First-principles data

Q: What does PBEsol give for a (101)-oriented Ta4O surface in I4/mmm?
A: The work function φ is 4.45 eV.

Task: estimate the G0W0 from r²SCAN result for Sc2NS in P63/mmc.
Answer: hot-electron lifetime at 2 eV (G0W0) 3.9 fs, electron inelastic mean free path λ at 2 eV in the G0W0 approximation 1.4 nm and electron inelastic mean free path λ at 5 eV in the G0W0 approximation 0.3 nm

Task: estimate the r2SCAN result for NaGeSi5 in Pnma.
Answer: transport spin polarization (negative if minority spins dominate) 0.00 %, ħω_p (minimum over directions) 1.90 eV, highest Drude plasma frequency along any direction 5.55 eV, resistivity × mean free path (ρλ) 24.3 10⁻¹⁶ Ω m², product of bulk resistivity and mean free path along the most favourable axis 13.1 10⁻¹⁶ Ω m² and ρλ along the worst axis 65.5 10⁻¹⁶ Ω m²

Q: What does r2SCAN give for Mg2SnN in P63/mmc?
A: The elastic shear modulus is 28 GPa and the Young's modulus (Y) is 74 GPa.

Task: estimate the Meep, on r²SCAN with the gap of HSE06 result for Pb6ZrO8 in P21/c (gap: HSE06, wavelength: 248, period: 100, width: 30, height: 180).
Answer: polarization extinction ratio (PER) of the wire grid at 248 nm 58.8 dB and WGP transmission T (λ = 248 nm) 34 %

Q: What does r2SCAN give for ThCuPSe in P3m1?
A: The volume is 23.3 Å3/atom.

Q: What does rev-vdW-DF2 give for GaSiSe3 in R-3?
A: The volume is 23.1 Å3/atom.

Task: estimate the r2SCAN result for VCrGa2 in Fm-3m.
Answer: calculated band gap Eg 0.00 eV